{"compound": "MoGa4", "space_group": "Immm", "system": "at 8 GPa", "method": "PET-OMat-S (machine-learned potential)", "atomic volume [Å^3/atom]": 16.4}
{"compound": "ordered Ge0.125Si0.875C", "space_group": "P3m1", "system": "uniaxial strain ∥ [0001]: +2%, transverse dimensions constant", "method": "rVV10", "directionally averaged hole effective mass (harmonic mean) [m_0]": 0.589, "E_strain [meV atom⁻¹]": 6.646, "axial stress under uniaxial loading (tensile positive) [GPa]": 9.663}
{"compound": "V2O5", "space_group": "I4/mmm", "method": "LDA", "density of electronic states g(E) within roughly 0.2 eV on either side of the Fermi level [states/eV per atom]": 0.303}
{"compound": "Si2GeN4", "space_group": "P21/m", "system": "-1% uniaxial strain along [100]", "method": "GFN1-xTB (tight binding)", "directionally averaged hole effective mass (harmonic mean) [m_0]": 2.089, "E_strain [meV atom⁻¹]": 0.641, "axial stress under uniaxial loading (tensile positive) [GPa]": -1.729}